Simulation summary

Crystal & System & Theory & Remark & Result \\
\hline
rock-salt Al0.67Sc0.33N doped with 12.5 at.% Y (cation basis) & fully relaxed, single Al26Sc16Y6N48 SQS & r2SCAN meta-GGA & the same calculation in HSE06 missed its lab check & calculated energy gap (counting any defect levels) 1.34 eV \\
layered hexagonal GaN doped with 33.3 cat% Yb, held flat & fully relaxed, single Ga32Yb16N48 SQS & HSE06 on r2SCAN+rVV10 geometries & this method missed its lab check; 4f levels left out & calculated energy gap (counting any defect levels) 2.25 eV \\
layered hexagonal Al0.67Sc0.33N doped with 16.7 cat% Ga, held flat & +1% biaxial strain relative to the wurtzite phase's (0001) plane, one Al24Sc16Ga8N48 SQS cell & HSE06 on r2SCAN+rVV10 geometries & this method missed its lab check & calculated energy gap (counting any defect levels) 2.71 eV \\
polar orthorhombic (Pca21) Hf0.5Zr0.5O2 & (111) film at -1% biaxial strain, one quasi-random Hf16Zr16O64 cell, uniform polarization reversal with oxygen crossing the cation planes, through Pbcm & HSE06 on r2SCAN+rVV10 geometries & - & calculated energy gap (at the transition state) 5.72 eV \\
polar orthorhombic (Pca21) HfO2 with C on 3.12% of the cation sites & stress-free, one quasi-random Hf31CO64 cell & r2SCAN meta-GGA & not checked against measurements & calculated energy gap (counting any defect levels) 4.42 eV \\
polar orthorhombic (Pca21) HfO2 with Ta on 6.25% of the cation sites and N on 3.12% of the anion sites & cell relaxed to zero stress, single Hf30Ta2O62N2 SQS, all units switched together through Pbcm, oxygen penetrating the cation planes & HSE06 on r2SCAN+rVV10 geometries & - & calculated energy gap (at the transition state) 5.00 eV \\
antipolar orthorhombic (Pbca) ZrO2 with Ce on 12.5% of the cation sites, with the dopants filling adjacent cation planes in turn, normal to the polar phase's b axis & stress-free, Zr28Ce4O64 cell & DFT (PBEsol) & not checked against measurements & calculated energy gap (counting any defect levels) 2.17 eV \\
TiO2 with a rutile-type crystal structure & (101) film, strain ratio ε/ε_coherent = 25% on WO2, SG P1 & r2SCAN+rVV10 & not checked against measurements; its symmetry isn't settled & calculated energy gap 2.24 eV \\